Computed values

At the HSE06 on r2SCAN geometries level, a Ga atom (bonded to 4 O and 1 H; to 4 O without the defect; 1.77 Å from the defect) at an O vacancy holding two H (charge +2; as one H on metal and a hydroxyl; the missing O was bonded to 2 Ga and 1 Zn; nearest metals Ga at 2.0 Å, Zn at 2.1 Å, Ga at 2.5 Å, Ga at 3.1 Å and In at 3.4 Å) in non-crystalline InGaZnO4 (remark: such values missed their lab check; a learned potential made the glass) shows a quadrupole coupling C_Q of ⁷¹Ga of -16.2 MHz.